DFT results

* Zr2B (zirconium boride) in R-3m: r2SCAN+rVV10 formation energy -0.51 eV per atom
* ordered InAs0.25P0.75 in I-42m: HSE06 net magnetic moment 0.00 μB per atom
* CsCl-type TiFe, (211) surface, spin polarization neglected: r²SCAN surface energy 3.19 J/m²
* CaGa2Sb2 (calcium gallium antimonide) in R-3m: r²SCAN shear modulus 31 GPa, Young's modulus 76 GPa
* BaMg2 in P63/mmc: r2SCANh calculated band gap 0.00 eV
* Fe6Ga intermetallic in R-3m, neutral Fe vacancy defect: r²SCAN change of the net moment by a vacancy -1.91 μB
* ordered Hg0.2Cd0.8S in R3m, (11-20) surface: r²SCAN adsorption energy of whole H2 in r2SCAN -0.07 eV
* In3SbS2 in Pmn21: r2SCAN+rVV10 formation energy -0.44 eV per atom
* La2Pt6Al intermetallic in P-3m1: r²SCAN density 14.32 g/cm³, energy above competing phases 15 meV/atom, cohesive energy 6.17 eV/atom, states at Fermi level 0.27 per eV per atom
* Ca5ZnO6 in C2/m: r2SCAN+rVV10 volume 13.0 Å³ per atom
* Cu2ZnGeTe4 in I-42m: r2SCAN+rVV10 net magnetic moment 0.00 μB per atom
* UVC2 (uranium vanadium carbide) in Pnma, (102) surface: r²SCAN surface energy 2.51 J/m²
* cinnabar-type HgSe in P3221, (10-10) surface: r²SCAN surface energy 0.15 J/m²
* CoAs2O6 in P-31m, neutral O vacancy defect: r2SCANh change of the net moment by a vacancy 0.00 μB
* AgGa5O8 (silver gallium oxide) in F-43m: r²SCAN shear modulus 41 GPa, Young's modulus 115 GPa
* Y2Ni9Ga intermetallic in Cmmm: r²SCAN volume 13.5 Å³ per atom